Calculated properties

Within HSE06+D3, a sheet of BiSBr (P21/m) (5 layers) is found to have a CBM depth below vacuum of 4.74 eV.